First-principles data

compound; symmetry; case; functional; remark; result
Cu2InScO4; P-3m1, No. 164; -; PW91; doubtful; hole eff. mass (directional harmonic avg.) 2.021 mₑ
Cd3ZnSe4; P21, No. 4; [001] axis strained uniaxially by +1.5%; r2SCAN+D4; -; hole eff. mass (directional harmonic avg.) 0.282 mₑ
SrZrO3; Imma, No. 74; -; PBEsol; -; electron band mass 0.61 mₑ
Fe3Co2Ni; P2/m, No. 10; (100) in-plane biaxial strain of -1%; PBE; -; "unit-cell parameter a 6.296 Å; b-axis lattice constant 2.800 Å; unit-cell parameter c 7.982 Å; mass density 8.391 g/cc; mean nearest-neighbour (NN) spacing 2.430 Å; min. Co–1NN distance 2.425 Å"